Simulation summary

1. rhombohedral Al3MnLa2 (R-3m, no. 166): r²SCAN imaginary part of the interband dielectric function at 0.5 eV 55, imaginary part of the interband dielectric function at 0.75 eV 54, imaginary part of the interband dielectric function at 1 eV 51, imaginary part of the interband dielectric function at 1.25 eV 38, imaginary part of the interband dielectric function at 1.5 eV 33, imaginary part of the interband dielectric function at 2 eV 23
2. tetragonal Bi4CdBa2Li3 (P-4m2, no. 115): r2SCAN+rVV10 imaginary part of the interband dielectric function at 3 eV 16, imaginary part of the interband dielectric function at 5 eV 5.7
3. monoclinic Ta6ScC3S6 (C2/m, no. 12): r²SCAN imaginary part of the interband dielectric function at 0.5 eV 30, imaginary part of the interband dielectric function at 0.75 eV 16, imaginary part of the interband dielectric function at 1 eV 13, imaginary part of the interband dielectric function at 1.25 eV 12, imaginary part of the interband dielectric function at 1.5 eV 9.1, imaginary part of the interband dielectric function at 2 eV 7.1
4. hexagonal In2Yb (P6_3/mmc, no. 194): r²SCAN imaginary part of the interband dielectric function at 3 eV 18, imaginary part of the interband dielectric function at 5 eV 4.3
5. cubic SnCuLaCa (F-43m, no. 216): r²SCAN imaginary part of the interband dielectric function at 3 eV 8.5, imaginary part of the interband dielectric function at 5 eV 6.1
6. tetragonal Zn2Rh4MgSi (P4/mmm, no. 123): r²SCAN imaginary part of the interband dielectric function at 0.5 eV 26, imaginary part of the interband dielectric function at 0.75 eV 21, imaginary part of the interband dielectric function at 1 eV 19, imaginary part of the interband dielectric function at 1.25 eV 16, imaginary part of the interband dielectric function at 1.5 eV 16, imaginary part of the interband dielectric function at 2 eV 17
7. hexagonal PtTiP (P-62m, no. 189): r²SCAN imaginary part of the interband dielectric function at 0.5 eV 50, imaginary part of the interband dielectric function at 0.75 eV 23, imaginary part of the interband dielectric function at 1 eV 31, imaginary part of the interband dielectric function at 1.25 eV 33, imaginary part of the interband dielectric function at 1.5 eV 20, imaginary part of the interband dielectric function at 2 eV 25
8. orthorhombic Zr3C (Immm, no. 71): r²SCAN imaginary part of the interband dielectric function at 3 eV 11, imaginary part of the interband dielectric function at 5 eV 8.7
9. Cu3Ir3S8 (R-3m): r²SCAN imaginary part of the interband dielectric function at 0.5 eV 44, imaginary part of the interband dielectric function at 0.75 eV 14, imaginary part of the interband dielectric function at 1 eV 11, imaginary part of the interband dielectric function at 1.25 eV 11, imaginary part of the interband dielectric function at 1.5 eV 9.5, imaginary part of the interband dielectric function at 2 eV 7.3
10. orthorhombic Zn2Ag5Sr (Immm, no. 71): r²SCAN imaginary part of the interband dielectric function at 0.5 eV 100, imaginary part of the interband dielectric function at 0.75 eV 51, imaginary part of the interband dielectric function at 1 eV 44, imaginary part of the interband dielectric function at 1.25 eV 25, imaginary part of the interband dielectric function at 1.5 eV 17, imaginary part of the interband dielectric function at 2 eV 7.3
11. tetragonal MoSb (P4/nmm, no. 129): r2SCAN+rVV10 imaginary part of the interband dielectric function at 3 eV 24, imaginary part of the interband dielectric function at 5 eV 14
12. monoclinic Ni2TaTe3 (P2_1/m, no. 11): r2SCAN+rVV10 imaginary part of the interband dielectric function at 3 eV 12, imaginary part of the interband dielectric function at 5 eV 9.6